DFT results

ZrO2(-111) (monoclinic, hydroxylated, bridging OH at 4.5 nm⁻²), Zr atom (in C9H17N2O3Zr; bonded to 2 N and 3 C, and to 2 O of the surface) of the adsorbed product of the step O-Zr(C5H5)(NMe2)2* + O3 → O-Zr(NMe2)2(C5H5O3)* (earlier: ZrCp(NMe2)3 binds at O-H and loses NMe2 as HNMe2), surface coverage 0.75 nm⁻²; HSE06 ΔSCF on r2SCAN+rVV10 geometries (remark: not checked against measurements; the product may have lower forms; less sure for a transition metal in a compound); core-level Zr 3d5/2 binding-energy shift (relative to Zr bonded to 3 N and 5 C in gaseous ZrCp(NMe2)3): -0.10 eV
a regular Si-Si bond near the interface of SiO2 on Si0.5Ge0.5(001) strained to Si, 1.6 Å into the Si0.5Ge0.5 from interface 1, at a site bonded to 1 Ge + 1 O + 2 Si; TASK (remark: one site in one model; one charge is only metastable; the same calculation in HSE06 missed its lab check); Fermi level position above the Si0.5Ge0.5 VBM where the stable charge state changes between +1 and 0: -1.94 eV
gaseous Ge(dmamp)2, name: bis(1-dimethylamino-2-methyl-2-propoxo)germanium; ωB97X-D3(BJ); largest angle subtended at Ge by N and O: 88 degrees; bond angle ∠(O–Ge–O): 99 degrees
diamond cubic Si in Fd-3m, vacancy on Si's site, charge +2, no free-carrier scattering; r2SCAN + T-matrix and Boltzmann transport (remark: this method missed its lab check on dopants that give free carriers; the change in the bonds probably reaches beyond the atoms calculated; a lower structure may have been missed; this charge state may not be the stable one; rough, as an atom is too loosely held to be harmonic; sensitive to a small gap between the defect's levels); phononic thermal conductivity at 300 K with 1 × 10¹⁷ defects per cubic centimeter: 163 W/(m·K); κ_lat(300 K) at a defect concentration of 1×10¹⁸ cm⁻³: 152 W/(m·K); κ_lat(300 K) at a defect concentration of 1×10¹⁹ cm⁻³: 114 W/(m·K); κ_latt(300 K) at a defect concentration of 1×10²⁰ cm⁻³: 50.9 W/(m·K)
amorphous indium gallium zinc oxide with an atomic ratio of In:Ga:Zn = 3:1:2, O atom (bonded to 1 In and 3 Zn; 2.84 Å from the defect) at an O vacancy holding one H (charge +1; as H on metal; the missing O was bonded to 1 In, 1 Ga and 2 Zn; nearest metals Ga at 1.7 Å, In at 2.2 Å, Zn at 2.9 Å, Zn at 3.0 Å and Zn at 3.0 Å); r2SCAN (remark: not checked against measurements; a learned potential made the glass; includes a lasting rearrangement of the glass; without the cell's charged background, about 0.2 eV higher per unit of positive charge; with the core hole its sign may differ); ΔE_B(O 1s, initial state) with respect to the pristine-film O average: 0.56 eV; initial-state O 1s core-level shift (CLS) from the same atom's binding energy in the pristine structure: 0.26 eV
reaction Rh(CH2CHCHCH2)Cp(g) + 2 HCHO(g) → Rh(s) + 9/2 C2H2(g) + 2 CO(g) + 3 H2(g); RPBE//rev-vdW-DF2 (remark: this method missed its lab check, putting depositions too far uphill); reaction energy from total electronic energies: 9.34 eV; Δ_rG at 200 °C, p_i = 1 bar for every gas: 3.77 eV; Δ_rG at 300 °C, p_i = 1 bar for every gas: 2.80 eV; Δ_rG at 400 °C, p_i = 1 bar for every gas: 1.82 eV
amorphous indium gallium zinc oxide with an atomic ratio of In:Ga:Zn = 10:1:1, O atom (bonded to 4 In at 2.17 to 2.36 Å), quenched, defect-free, sample ID 4; LAK on r2SCAN geometries (remark: such values missed their lab check; a learned potential made the glass); NQCC C_Q for ¹⁷O: 2.30 MHz
fluorinated monoclinic HfO2(001), with 7.6 bridging F per nm², recoil ejection of HfF from the surface, kick along the outward normal to the group HfF as a whole with ligands that it shared with its neighbours, which has 4 Hf-O, 1 Hf-F and 1 F-Hf bonds to the surface and whose Hf lies 1.13 Å below the highest atom, 1.06 nm² cell at 0 K; PBEsol on r2SCAN geometries (remark: not checked against measurements); ΔE for removal of neutral HfF to infinity (all atoms frozen): 20.73 eV
(100)-oriented Cu2O carrying 5.6 OH/nm² in bridge sites (simulating copper's native oxide) relative to methyl-capped amorphous SiO2 carrying 2.8 Si-CH3 and 1.4 residual OH per nm² (simulating SiOCH), initial uptake of bis(ethylcyclopentadienyl)ruthenium after the inhibitor acetic acid (100 Pa; a layer with a one-molecule gap in each cell wherever it stays, which leaves SiOCH with none), p_precursor = 10 Pa; transition-state theory on optB88-vdW//r2SCAN+rVV10 (no better than guessing on published processes) (remark: r2SCAN+rVV10 missed its lab check on sticking probabilities; first steps on ideal surfaces, not a film's selectivity; one patch of a glass that a learned potential made; the slab may have a lower form; this approach missed its lab check on selectivity; uptake on SiOCH may be too high; uptake on oxidised Cu may be too low); lg of the uptake rate on surface-oxidised Cu relative to that on SiOCH, at 250 °C: -0.9; lg of the uptake rate on surface-oxidised Cu relative to that on SiOCH, at 350 °C: -1.4
SiH3SiH2 adsorbed on silicon-terminated CoSi2(111) after deposition of 16.1 at./nm² of silicon, A = 1.12 nm²; optB88-vdW//rev-vdW-DF2 (remark: the same calculation in rev-vdW-DF2 missed its lab check on clean surfaces; a bond is so stretched that an adsorbate may be little more than its pieces); adsorption energy relative to that on the clean surface (positive = destabilized): 0.23 eV
adsorbed SiH3 on the Ru/Si-terminated (110) surface of CsCl-type RuSi, A = 0.97 nm²; RPBE//rev-vdW-DF2 (remark: not checked against measurements); E_f per adsorbate at 1.0 nm⁻² (average, referenced to SiH4(g) and H2(g)): -0.82 eV; E_f per adsorbate at 2.1 nm⁻² (average, referenced to SiH4(g) and H2(g)): -0.79 eV; E_f per adsorbate at 3.1 nm⁻² (average, referenced to SiH4(g) and H2(g)): -0.76 eV; E_f per adsorbate at 4.1 nm⁻² (average, referenced to SiH4(g) and H2(g)): -0.76 eV; E_f per adsorbate at 5.1 nm⁻² (average, referenced to SiH4(g) and H2(g)): -0.57 eV; E_f per adsorbate at 6.2 nm⁻² (average, referenced to SiH4(g) and H2(g)): -0.45 eV
Sr-substituted polar orthorhombic Hf0.5Zr0.5O2 with Sr on 3.12% of cation sites and 1.56% of the O sites vacant to compensate it, film orientation (001), biaxial strain -3%, alloy model: one Zr16Hf15SrO63 SQS, domain state: single, tensor axes: 1 = long axis, 3 = P direction from the fluorite reference; r2SCAN (remark: not checked against measurements); elastic constant C44: 93 GPa; elastic constant C55: 97 GPa; elastic constant C66: 140 GPa